DFT (r2SCAN) run on V_O with added H near the a-Al2O3/a-InGa3Zn2O8 interface, in the amorphous InGa3Zn2O8, 2.6 Å away from interface 1 (remark: one site in one model; shallow levels aren't counted; the passivant doesn't stay bonded at the defect; includes a wider rearrangement of the stack) finished: only stable charge state within the gap of amorphous InGa3Zn2O8 = 3 e